Formula	Symmetry	System	Method	Remark	Result
Hg2STe	R3m	-0.75% uniaxial strain along [11-20]	Stillinger-Weber (force field)	-	energy difference ΔE with respect to the unstrained lattice 0.213 meV/atom; uniaxial normal stress (compression negative) -0.298 GPa
orthorhombic ordered Sn0.5Si0.5O2	Cmmm	+1.5% biaxial strain in the (001) plane, other dimensions held	PBE	-	energy difference ΔE with respect to the unstrained lattice 5.969 meV/atom; average in-plane stress (tensile positive) 6.480 GPa
orthorhombic ordered Mg0.5Cd0.5S0.5Se0.5	Pmm2	-1% biaxial strain in the (001) plane	PET-OMAD-S (machine-learned potential)	-	energy difference ΔE with respect to the unstrained lattice 0.674 meV/atom; average in-plane stress (tensile positive) -0.437 GPa
orthorhombic Ti3MoSi4 (titanium molybdenum silicide)	Pmmm	-2.25% biaxial strain in the (010) plane	PET-OMat-S (machine-learned potential)	-	energy difference ΔE with respect to the unstrained lattice 14.79 meV/atom; average in-plane stress (tensile positive) -7.474 GPa
PdPBr	P212121	-1% biaxial strain in the (100) plane	PBE	-	energy difference ΔE with respect to the unstrained lattice 1.073 meV/atom; average in-plane stress (tensile positive) -0.774 GPa
10H-ZnS	-	-3% uniaxial strain along [1-100]	PET-MAD-S 1.6 (machine-learned potential)	-	energy difference ΔE with respect to the unstrained lattice 5.193 meV/atom; uniaxial normal stress (compression negative) -2.776 GPa
triclinic Na5H7Se4O18	P-1	+1.2% biaxial strain in the (010) plane	PBEsol	-	energy difference ΔE with respect to the unstrained lattice 0.313 meV/atom; average in-plane stress (tensile positive) 0.655 GPa
tetragonal CaMnSi (calcium manganese silicide)	P4/nmm	-0.75% uniaxial strain along [001]	MACE-MPA-0 (machine-learned potential)	doubtful: it relaxed to a cell whose proportions differ from the given one's by over 8%	energy difference ΔE with respect to the unstrained lattice 0.075 meV/atom; uniaxial normal stress (compression negative) -0.166 GPa
rhombohedral intermetallic Co2Cu3Al2	R3m	-0.5% biaxial strain in the (0001) plane	PET-OMat-S (machine-learned potential)	-	energy difference ΔE with respect to the unstrained lattice 0.483 meV/atom; average in-plane stress (tensile positive) -1.267 GPa
RbSn2P3O12	R-3	+1.6% uniaxial strain along [0001], other dimensions held	PBEsol	-	energy difference ΔE with respect to the unstrained lattice 1.295 meV/atom; uniaxial normal stress (compression negative) 2.409 GPa
trigonal W2MoCrN4 (tungsten molybdenum chromium nitride)	P-3m1	+0.75% uniaxial strain along [11-20]	MACE-MPA-0 (machine-learned potential)	-	energy difference ΔE with respect to the unstrained lattice 0.761 meV/atom; uniaxial normal stress (compression negative) 3.322 GPa
rhombohedral GeSe	R3m	+2% biaxial strain in the (0001) plane, other dimensions held	rSCAN	doubtful: it relaxed to a cell whose proportions differ from the given one's by over 8%	energy difference ΔE with respect to the unstrained lattice 7.223 meV/atom; average in-plane stress (tensile positive) 2.319 GPa
cubic perovskite AlLaO3	-	-1% uniaxial strain along [110]	PET-OMAD-S (machine-learned potential)	-	energy difference ΔE with respect to the unstrained lattice 1.167 meV/atom; uniaxial normal stress (compression negative) -3.517 GPa
monoclinic Mg2CdZn3O6 (magnesium cadmium zinc oxide)	Cm	-2.25% uniaxial strain along [001]	MACE-MPA-0+D3(BJ) (machine-learned potential)	-	energy difference ΔE with respect to the unstrained lattice 1.769 meV/atom; uniaxial normal stress (compression negative) -1.930 GPa
In3P2As	Imm2	+1.5% uniaxial strain along [100]	GFN1-xTB (tight binding)	-	energy difference ΔE with respect to the unstrained lattice 1.133 meV/atom; uniaxial normal stress (compression negative) 0.903 GPa
Ag3CuIn8	C222	-2.4% uniaxial strain along [100], other dimensions held	PET-OMat-S (machine-learned potential)	-	energy difference ΔE with respect to the unstrained lattice 2.489 meV/atom; uniaxial normal stress (compression negative) -1.461 GPa